tetragonal ZrCoBC [P4/nmm] by HSE06 → theoretical energy gap 0.00 eV